Simulation summary

We ran DFT (r2SCAN) on MgZrTiO5 (space group Cmc21) (at 2 GPa) and found that its V/N is 12.3 Å3/atom. We ran HSEsol+SOC on monoclinic InGa2BAs2P2 (space group Cm) and found that its V/N is 19.9 Å3/atom. We ran HISS on orthorhombic PtBiTe (space group Pmn21) and found that its V/N is 25.8 Å3/atom. We ran MS-B86bl on Pb3MgSe4 (space group P4/mmm) and found that its V/N is 27.8 Å3/atom. When 1T-HfS2 (space group P-3m1) (at 4.5 GPa) is calculated with r2SCAN+D3(BJ), the V/N is 20.2 Å3/atom. When tetragonal CuAl2PS2 (space group I-4m2) is calculated with DFT (r2SCAN), the V/N is 19.1 Å3/atom. When monoclinic SnSi3Ge4 (space group Pm) is calculated with hybrid DFT (HSE06), the V/N is 23.1 Å3/atom. We ran OFR2 on monoclinic In6BiSbTe4 (space group C2/m) and found that its V/N is 28.9 Å3/atom.